DFT results

crystal, case, functional, remark, result
a-InGaZnO (In:Ga:Zn = 2:3:1), "O atom (neighbours Ga at 1.81 Å (which has 4 O), Ga at 1.87 Å (4 O), Zn at 1.92 Å (4 O); 2.65 Å from the defect) at an O vacancy (charge 0; the missing O was bonded to 1 In, 2 Ga and 1 Zn; nearest metals In at 1.6 Å, Ga at 1.7 Å, Ga at 2.3 Å, Zn at 2.8 Å and Ga at 3.4 Å), broadening width 1 eV, energies corrected to reproduce the experimental peak in ZnO", LAK with a full core hole on r2SCAN geometries, not checked against measurements; a learned potential made the glass, "O K-edge XAS peak cross-section (1st of 4 peaks) 1.00 Mb; σ_peak (O K-edge, 2nd of 4 peaks) 1.01 Mb; peak absorption cross section σ_peak at the oxygen K edge (3rd peak out of 4) 0.68 Mb; O K-edge absorption cross section at the 4th of 4 peaks 0.42 Mb"
a-InZnO (In:Zn = 5:1), "O atom (of a hydroxyl; neighbours Zn at 2.02 Å (which has 4 O), In at 2.18 Å (6 O), In at 2.37 Å (6 O); H at 0.992 Å; 0.99 Å from the defect) at interstitial H (charge +1; as a hydroxyl; nearest metals Zn at 2.4 Å, In at 2.6 Å, In at 2.7 Å, In at 3.0 Å and In at 3.1 Å), broadening width 1 eV, energies corrected to reproduce the experimental peak in ZnO", r2SCAN with half a core hole, not checked against measurements; a learned potential made the glass, "O K-edge XAS peak cross-section (1st of 2 peaks) 0.73 Mb; σ_peak (O K-edge, 2nd of 2 peaks) 1.46 Mb"